Calculations on a phosphorus-for-hafnium substitution in monoclinic HfO2 (net spin 0 μB at charge +1 and 1 μB at charge 0, in a metastable form at charge 0) with r2SCAN (remark: one charge is never the lowest (negative U); from an extrapolated curve; such barriers missed their lab check, and real ones can be far lower) yield an Eb,n (classical, CC diagram, q = +1 before capture) of 0.15 eV and a Marcus barrier for electron capture in charge state +1 of 0.16 eV.